Br10 Hg3 Ti5 (space group Cm)
functional: rev-vdW-DF2
ρ: 5.43 g/cm3
energy above the lowest-energy combination of other phases: 61 meV per atom

As1 Ba3 Bi1 (space group P2_1/c)
functional: r2SCAN+rVV10
ρ: 5.57 g/cm3
energy above the lowest-energy combination of other phases: 36 meV per atom
cohesive energy per atom: 3.69 eV/atom

K1 O2 Sc1 (space group I-42d)
functional: r2SCAN meta-GGA
ρ: 2.72 g/cm3
cohesive energy per atom: 5.56 eV/atom
experiment: K1 O2 Sc1 (α-NaFeO2 type, R-3m): density = 3.46 g/cm³ (powder)

Ca2 O8 Se3 (space group P-1)
functional: r2SCAN meta-GGA
ρ: 3.78 g/cm3
energy above the lowest-energy combination of other phases: -9 meV per atom
cohesive energy per atom: 4.41 eV/atom

Y23HfTaMo3O48 (space group P1)
functional: r2SCAN meta-GGA
ρ: 5.65 g/cm3
energy above the lowest-energy combination of other phases: 8 meV per atom
cohesive energy per atom: 7.06 eV/atom

Al2 Br6 Pr3 Tb3 (space group Fmmm)
functional: r2SCAN+rVV10
ρ: 5.71 g/cm3
energy above the lowest-energy combination of other phases: 29 meV per atom
Fermi-level density of states: 0.14 per eV per atom

Mg1 Mo3 Se4 (space group P-1)
functional: r2SCAN meta-GGA
ρ: 6.23 g/cm3
energy above the lowest-energy combination of other phases: -2 meV per atom
cohesive energy per atom: 4.38 eV/atom

Cu1 Ga1 Ge1 Ti1 (space group Pmmm)
functional: r2SCAN meta-GGA
ρ: 7.33 g/cm3
energy above the lowest-energy combination of other phases: 74 meV per atom
cohesive energy per atom: 4.14 eV/atom
Fermi-level density of states: 0.35 per eV per atom

Ag1 Br3 Ga1 H2 Si3 (space group P-1)
functional: r2SCAN meta-GGA
ρ: 3.68 g/cm3
energy above the lowest-energy combination of other phases: 51 meV per atom
cohesive energy per atom: 3.17 eV/atom

Ag6 C1 V2 (space group R-3m)
functional: r2SCAN meta-GGA
ρ: 9.23 g/cm3
cohesive energy per atom: 3.90 eV/atom
Fermi-level density of states: 0.54 per eV per atom

ordered CuAlSe0.5S1.5 (space group C2)
functional: r2SCAN meta-GGA
ρ: 3.88 g/cm3
energy above the lowest-energy combination of other phases: 5 meV per atom
cohesive energy per atom: 4.21 eV/atom

Ge7 Ni16 Zr6 (space group Fm-3m)
functional: r2SCAN meta-GGA
ρ: 8.56 g/cm3
energy above the lowest-energy combination of other phases: -28 meV per atom
cohesive energy per atom: 5.27 eV/atom
Fermi-level density of states: 0.58 per eV per atom